Simulation summary

compound  space group  system  theory  remark  result
amorphous In-Zn-O with In:Zn = 1:3  -  O atom (bonded to 1 In and 3 Zn; 3.45 Å from the defect) at an O vacancy with one H 3.9 Å away (charge -1; as H on metal; the missing O was bonded to 1 In and 3 Zn; the metals nearest to the vacant site are Zn at 1.5 Å, Zn at 1.7 Å, Zn at 1.8 Å, Zn at 2.6 Å and Zn at 2.9 Å)  r2SCAN meta-GGA  not checked against measurements; a learned potential made the glass; metals trap two of the electrons, and in HSE06 such forms are almost never as stable as charge +1; without the cell's charged background, about 0.2 eV higher per unit of positive charge; with the core hole its sign may differ  initial-state O 1s binding-energy shift (relative to its element's mean in the defect-free film) 0.35 eV; initial-state O 1s binding-energy shift (relative to the same atom without the defect) 0.31 eV
amorphous InGaZnO$_4$  -  O atom (neighbours Ga at 1.90 Å (which has 4 O), Zn at 2.00 Å (4 O), Zn at 2.06 Å (3 O), Zn at 2.10 Å (4 O); 3.1 Å from the defect) at an O vacancy holding one H (charge 0; as H on metal; the missing O was bonded to 3 In and 1 Zn; nearest metals Zn at 1.8 Å, In at 1.9 Å, In at 2.3 Å, In at 2.3 Å and Ga at 3.5 Å)  r2SCAN meta-GGA  a learned potential made the glass; it may ionize in a larger cell; this form is never the stable one in HSE06  net s spin on the atom (in its PAW sphere) 0.009 electrons; net p spin on the atom (in its PAW sphere) 0.024 electrons
pristine In$_{0.5}$Ga$_{0.5}$As(110)  -  C atom (bonded to H and 2 C; one of 5 alike) of intact adsorbed aniline, θ = 0.69 nm⁻²  HSE06 ΔSCF on r2SCAN+rVV10 geometries  not checked against measurements; the alloy is an ordered stand-in  core-level C 1s binding-energy shift (relative to C bonded to H and 2 C in gaseous aniline, a mean over 5 such atoms) -0.21 eV
O_i near the Al$_2$O$_3$/In$_{0.5}$Ga$_{0.5}$As(001) interface with As termination  -  3.1 Å into the In0.5Ga0.5As from interface 1, the upper As-terminated (001) face of In0.5Ga0.5As against Al2O3, bonded to 1 As + 1 Ga at charge 0, bonded to 1 Al + 1 Ga at charge -2  HISS  one site in one model; not converged with the cell's size; its depth differs with its charge; the same calculation in HSE06 missed its lab check  effective correlation energy U (charge -1) -0.16 eV
second TS of Si-N bond scission by HF in aqueous solution (Si(NHSiH$_3$)$_2$(NH$_2$)-NHSiH$_3$ cluster model of silicon nitride)  -  3 further explicit waters, etchant at 1 mol/L, associative path; at this point: 2 H transfers  B3LYP-D4/C-PCM  -  magnitude of the imaginary frequency 873 cm-1
acid dissociation [Cu(NO$_3$)(H$_2$O)$_5$]⁺ ⇌ [Cu(NO$_3$)(OH)(H$_2$O)$_4$] + H⁺ in water  -  ligand, in any protonation state: nitrate  PBE0-D3(BJ)/SMD//B3LYP-D4 with no outer waters and a literature proton hydration energy  the same calculation in ωB97M-V/SMD missed its lab check; the method's mean absolute error on like measurements is 4.1 log units  pKa at 25 °C 8.0
TiC  Fm-3m  Sc migration by the vacancy mechanism, on Ti's site, paired with a vacancy of Ti  RPBE on r2SCAN geometries  the same calculation in r2SCAN missed its lab check; an upper bound; a lower path may be missing  activation energy of diffusion at a fixed vacancy concentration 5.60 eV
galena (PbS)  Fm-3m  Na on Pb's site  DD-RSH-CAM  -  distance from the Na atom to its nearest neighbour, S (charge -1) 2.97 Å; displacement of the Na atom from the lattice site (charge -1) 0.00 Å